Computed values

Calculations on a-In-Ga-O (In:Ga = 1:1) containing an H_i defect (mean over 3 sites with 2 Ga around the site) with hybrid DFT (HSE06) (remark: a learned potential made the glass; not checked against measurements; in r2SCAN it would probably ionise first at some sites) yield a smallest activation energy for an elementary H jump between metal cations, charge state -1 of 0.97 eV.

With DFT (PBEsol), we obtain for Li$_{2}$MgIn (space group Fm-3m, no. 225) an a-axis length of 6.6353 angstrom.

With rev-vdW-DF2, we obtain for CCCH$_{2}$CHO on the (110) surface of tungsten a nearest surface W distance from adsorbate C of 2.00 angstrom, a nearest surface W distance from adsorbate O of 2.11 angstrom, a longest C-C bond length in the adsorbate of 1.52 angstrom, a longest C–H bond in the adsorbed species of 1.11 angstrom and a d_C–O of the adsorbed species of 1.47 angstrom.

With DD-RSH-CAM, we obtain for Ca on W's site in WO3 (space group P21/c) (remark: this charge state isn't settled) a nearest-neighbour Ca–O distance, charge state -2 of 2.15 angstrom, an off-centre displacement of the Ca atom at charge -2 of 0.21 angstrom, a nearest-neighbour Ca–O distance, charge state -4 of 2.15 angstrom and an off-centre displacement of the Ca atom at charge -4 of 0.10 angstrom.

Calculations on an As-for-Si substitution next to a F-for-O substitution ($\mathrm{As_{Si}}$–$\mathrm{F_{O}}$) in α-quartz silicon dioxide (space group P3$_{2}$21, no. 154) (in its lowest form at each charge) with DD-r2SCAN (remark: not checked against measurements) yield a minimum principal component of the elastic dipole tensor, charge state -2, Fermi level at the valence band maximum (positive for expansion) of -2.7 eV, an intermediate principal value of the elastic dipole tensor (positive = expansive) for charge state -2, Fermi level at the VBM of 1.0 eV and an elastic dipole tensor, max. principal value (q = -2, E$_{F}$ at VBM, > 0 for expansion) of 8.4 eV.

With DFT (PBEsol), we obtain for cubic Laves phase CuBe$_{2}$ an a-axis length of 5.9393 angstrom. As measured, CuBe2 (Fd-3m) has a = 5.95 Å (Cu2Mg type (C15)).

With transition-state theory on optB88-vdW//r2SCAN+rVV10 (no better than guessing on published processes), we obtain for the initial uptake of hydridodimethylaluminium with no inhibitor on TiN(100) (bare) vs. a-Si$_{3}$N$_{4}$ (NH$_{2}$: 4.3 nm⁻², NH: 4.3 nm⁻²) (precursor at 10 Pa) (remark: r2SCAN+rVV10 missed its lab check on sticking probabilities; first steps on ideal surfaces, not a film's selectivity; one patch of a glass that a learned potential made; the slab has a lower form; this approach missed its lab check on selectivity; uptake on Si3N4 may be too high; uptake on TiN(100) may be too high) a log10 of the uptake rate on TiN(100) over that on Si$_{3}$N$_{4}$ at 150 °C of 0.0 and a log10 of the uptake rate on TiN(100) over that on Si$_{3}$N$_{4}$ at 250 °C of 0.0.

With optB88-vdW//rev-vdW-DF2, we obtain for CH$_{3}$CHCH$_{2}$* dissociation to CH$_{3}$CHCH* + H* at the (321) surface of molybdenum (remark: the same calculation in rev-vdW-DF2 missed its lab check) an E$_{a}$ from the adsorbed reactant of 0.75 eV and an energy of the activated complex relative to the reactant in the gas phase of -0.92 eV.

Calculations on a C atom (bonded to 3 H and Pt; C-Pt 2.03 Å; one of 2 alike) of intact adsorbed Pt(MeCp)Me3 on bare Ir(111) (coverage 0.98 per nm²) with r2SCAN on r2SCAN+rVV10 geometries yield a ground-state partial charge on C from Bader analysis of -0.10 e and an initial-state C 1s CLS range over like atoms (max − min) of 0.06 eV.

With PBE0-D3(BJ)//ωB97X-D3(BJ), we obtain for the gas-phase ligand exchange Ir(acac)(CO)2 + Al(CH3)3 → Ir(CH3)(CO)2 + Al(acac)(CH3)2 (acac: acetylacetonate) (remark: not checked against measurements) a ΔH‡(298 K) relative to separated reactants on the singlet surface of -8.4 kJ/mol.

Calculations on an O atom (bonded to 3 Ga at 1.83 to 1.99 Å) (the highest in coupling of 3 such) in Ga$_{2}$O$_{3}$ (amorphous) (defect-free, quenched sample 2) with DFT (r2SCAN) (remark: such values missed their lab check; a learned potential made the glass) yield a ¹⁷O NMR quadrupolar coupling parameter C_Q of 6.96 MHz and an EFG asymmetry parameter η of 0.31.

Calculations on the gas-phase dissociative electron attachment e⁻ + c-C5HF7 → C5F7 (SMILES FC1=[C]C(F)(F)C(F)(F)C1(F)F) + H⁻ (parent molecule: 1,3,3,4,4,5,5-heptafluorocyclopentene) with PBE0-D3(BJ)//ωB97X-D3(BJ) (remark: not checked against measurements) yield a 0 K thermochemical limit for the reaction of 4.36 eV.

Calculations on an O atom (of a hydroxyl; neighbours Ga at 1.88 Å (which has 4 O), Zn at 1.99 Å (4 O); H at 0.989 Å; 0.99 Å from the defect) at interstitial H (charge +1; as a hydroxyl; nearest metals Ga at 2.4 Å, Zn at 2.4 Å, Zn at 2.4 Å, Zn at 2.7 Å and Zn at 2.9 Å) in a-Ga-Zn-O (cation ratio Ga:Zn = 1:2) with DFT (r2SCAN) (remark: not checked against measurements; a learned potential made the glass; includes a lasting rearrangement of the glass; without the cell's charged background, about 0.2 eV higher per unit of positive charge; with the core hole its sign may differ) yield an initial-state O 1s core-level binding energy shift relative to the O average in the defect-free film of 0.48 eV and an initial-state oxygen 1s core-electron binding energy minus that of the same atom without the defect of 0.80 eV.

Calculations on an O atom (bonded to 3 In and 1 Zn at 2.08 to 2.21 Å) in amorphous In-Ga-Zn oxide (In:Ga:Zn = 4:2:3) (defect-free, quenched sample 4) with DFT (r2SCAN) (remark: such values missed their lab check; a learned potential made the glass) yield a ¹⁷O NMR quadrupolar coupling parameter C_Q of 2.00 MHz and an EFG asymmetry parameter η of 0.30.

Calculations on Ru(C6H6)(chd) adsorbed on Ru(0001) precovered with 3.8 CO per nm² (1.59 nm² cell, chd: 1,3-cyclohexadiene) with rev-vdW-DF2 yield a sum of net atomic Bader charges over the adsorbate of 0.13 e, a change in work function due to adsorption of -1.28 eV and a highest adsorbate normal-mode frequency (harmonic approximation) of 3085 cm-1.

Calculations on Ge_Rh in RhSi(011) (structure type MnP, Si termination, depth 0.5 Å) (axes b < a < c, Ge relaxes off the site) with BEEF-vdW on rescaled rev-vdW-DF2 geometries (remark: the same calculation in rev-vdW-DF2 missed its lab check on pure metals; metastable, as the impurity lies lower away from the site; reference state: a whole plane shifted sideways, so it may depend on the slab's size; reference state: metastable, as a structure with a displaced host atom lies lower) yield an E$_{seg}$ (vs. equivalent site 3.3 Å deep, negative when this site is preferred) of -1.17 eV.